Simulation summary

r²SCAN gives Sr4BiO6 (R-3c) a formation energy of -2.46 eV/atom. RPBE predicts that SrRh3Sb2 (C2/m) (remark: +0.20 eV on another face) has an adsorption energy of N by RPBE of -0.13 eV. r²SCAN predicts that a (100)-oriented HfTa3Si2 surface (Fmm2) has a surface energy of 2.63 J/m2. G0W0 from r2SCAN predicts that In2GeSe (I-42d) has a computed band gap by G0W0 of 0.40 eV. r2SCAN+U+rVV10 gives La4PtO8 (Cmmm) a computed band gap of 2.15 eV. r²SCAN gives Y3BiS6 (P21/m) a volume of 22.4 Å³/atom. DD-RSH-CAM with spin-orbit coupling predicts that Ca2Sb2S5 (P21/c) has a computed excess of the least direct gap over the band gap by DD-RSH-CAM of 0.00 eV. r2SCAN+rVV10 gives YTiSbO6 (P312) a bulk modulus of 165 GPa. the study of doping limits (r2SCAN+rVV10, against HSE06's band edges) predicts that In2AlN3 (Imm2) has a p-type doping limit above the valence-band top of 0.14 eV and a n-type doping limit below the conduction-band bottom of -2.19 eV. the study of a defect (r2SCAN+rVV10, against HSE06's band edges) predicts that Mn on W's site in 2H-WS2 (P63/mmc) has a defect's formation energy in mid-gap, under the growth that favours it of 1.63 eV. r²SCAN predicts that the (111) surface of Ti5Si4 (P41212) has a surface energy of 2.23 J/m2. r²SCAN predicts that URuGa5 (P4/mmm) has a magnetic moment of 0.00 μB/atom. HSE06 gives Li2GeTe3 (Cmc21) a computed band gap of 1.47 eV. r²SCAN gives a (110)-oriented CsCuO surface (Cmcm) a semilocal electron affinity of 0.33 eV and a semilocal ionisation energy of 1.65 eV. r²SCAN gives La3Cd (Pm-3m) a surface energy of the lowest termination of the easiest face of 0.76 J/m² and a work function of the lowest termination of the easiest face of 3.06 eV. r2SCAN+rVV10 predicts that Ba2InI (Cmcm) has a magnetic moment of 0.00 μB/atom.